Simulation summary

Compound & System & Functional & Remark & Infrared intensity per cell for polarization perpendicular to the surface [km/mol] \\
\hline
α-cristobalite SiO2(101) with 4.9 single silanols per nm² & band of the umbrella of CH3 bonded to Si (3 modes per cell) at the reacting site before the step O-SiMe3* + [AlMe2(OiPr)]2 → O-Al2Me3(OiPr)2* + SiMe4 (earlier: SiMe3(NMe2) binds at O-H and loses NMe2 as HNMe2), 1.6 nm² cell & DFT-PBEsol & not checked against measurements & 20 \\
dimerized Si(100)-(2×1) slab with one Si–NH2 and one Si–H bond per dimer (all Si–NH2 on the same side of the row) & band of the scissor of NH2 bonded to Si (3 modes per cell) at the reacting site before the step N-H* + SiMe3(NMe2) → N-SiMe3* + HNMe2, 1.2 nm² per periodic cell & DFT-PBEsol & not checked against measurements & 27 \\